| Formula | Method | Remark | Surface reaction energy ΔE, each adsorbate in its own cell [eV] |
|---|---|---|---|
| CH2C(O)CHC(CH)O* + O* -> CH2C(O)CHC(C)O* + OH* on Rh (100) | r²SCAN+rVV10//rev-vdW-DF2 | not checked against measurements | -0.01 |